Simulation summary

Formula & Symmetry & Functional & Result \\
\hline
monoclinic AlPt$_5$Zr & C2/m, monoclinic & r2SCAN & volume per atom 16 Å³ per atom \\
orthorhombic chromium monoboride & Pnma, orthorhombic & r2SCAN & magnetic moment per atom 0.0 μ_B/atom \\
monoclinic BiGe$_3$Te$_4$ & Pm, monoclinic & optB86b-vdW & volume per atom 29 Å³ per atom \\
InSbO4 & P2/c & r2SCAN & shear modulus of elasticity 79 GPa; Young's modulus E 207 GPa \\